Simulation summary

a-InGaZnO4 at a low density of 5.24 g/cm³, In atom (bonded to 5 O; 2.59 Å from the defect) at interstitial H (charge -1; as a hydroxyl; nearest metals Zn at 2.5 Å, In at 2.5 Å, In at 2.6 Å, Zn at 2.6 Å and In at 3.6 Å)
functional: HSE06 on r2SCAN geometries
remark: such values missed their lab check, which had only other elements; a learned potential made the glass; metals trap two of the electrons, and in HSE06 such forms are almost never as stable as charge +1; includes a lasting rearrangement of the glass
¹¹⁵In C_Q: 193 MHz